Calculated properties

We ran WC on TaTiP (Pnma) (remark: doubtful: it includes the strain energy of another functional's geometry) and found that its energy of formation is -1.01 eV per atom. When LaHBrI (#164) is calculated with HSE06+D3(BJ), the energy of formation is -1.86 eV per atom. We ran PBEsol on Ga3Rh3Fe3Ti2Hf (#44) and found that its energy of formation is -0.66 eV per atom. When Sr2As2O2Se3 (#12) is calculated with r2SCAN, the energy of formation is -1.59 eV per atom. When RuNi2Pt2Pd (P4/mmm) is calculated with SCAN+rVV10 (remark: doubtful: it includes the strain energy of another functional's geometry), the energy of formation is -0.06 eV per atom. When B2Se3 (#152) is calculated with r2SCAN, the energy of formation is -0.05 eV per atom. We ran MS-PBEl on Pd3TaSi5 (#44) (remark: doubtful: it includes the strain energy of another functional's geometry) and found that its energy of formation is -0.13 eV per atom. When SnMo3SSe7 (P3m1) is calculated with rVV10, the energy of formation is -0.43 eV per atom.